r²SCAN+rVV10 run on AuGa₅Te₈ (P4̄2m, No. 111) finished: ionisation energy of a hydrogen-like donor = 10.0 meV, hydrogenic donor radius = 51.4 angstrom, ε_static (point-charge screening) = 14.0
r²SCAN+rVV10 run on MgCd₂Se₃ (Imm2, No. 44) finished: ionisation energy of a hydrogen-like donor = 29.7 meV, hydrogenic donor radius = 28.4 angstrom, ε_static (point-charge screening) = 8.5
r²SCAN run on MgAl₂SiN₄ (Pc, No. 7) finished: ionisation energy of a hydrogen-like donor = 81.5 meV, hydrogenic donor radius = 10.8 angstrom, ε_static (point-charge screening) = 8.2
r²SCAN+rVV10 run on chalcopyrite MgSiAs2 (I-42d) finished: ionisation energy of a hydrogen-like donor = 42.3 meV, hydrogenic donor radius = 15.8 angstrom, ε_static (point-charge screening) = 10.8
r²SCAN run on LiLaSe2 (P21/c) finished: ionisation energy of a hydrogen-like donor = 43.4 meV, hydrogenic donor radius = 9.3 angstrom, ε_static (point-charge screening) = 18.0
r²SCAN run on MgZn₄O₅ (Cmc2₁, No. 36) finished: ionisation energy of a hydrogen-like donor = 57.7 meV, hydrogenic donor radius = 15.1 angstrom, ε_static (point-charge screening) = 8.2
r²SCAN run on Mg₂GaAsN₄ (Pmn2₁, No. 31) finished: ionisation energy of a hydrogen-like donor = 48.9 meV, hydrogenic donor radius = 16.8 angstrom, ε_static (point-charge screening) = 8.7
r²SCAN+rVV10 run on Cd₃BeTe₄ (P4̄3m, No. 215) finished: ionisation energy of a hydrogen-like donor = 17.3 meV, hydrogenic donor radius = 40.6 angstrom, ε_static (point-charge screening) = 10.3